{"compound": "α-Al2O3", "space_group": "R-3c, #167", "system": "pair made of a Hf atom occupying an Al lattice site and a Ga atom occupying an Al lattice site, charge -1, atom: O with 2 Al at 1.77 to 1.78 Å and 1 Hf at 2.03 Å, 2.0 Å from the defect", "method": "r²SCAN ΔSCF", "remark": "such values missed their lab check", "core-level O 1s binding-energy shift (relative to the perfect crystal) [eV]": -1.62, "initial-state part of the O 1s shift (relative to the perfect crystal) [eV]": -1.29, "final-state (screening) part of the O 1s shift (relative to the perfect crystal) [eV]": -0.33}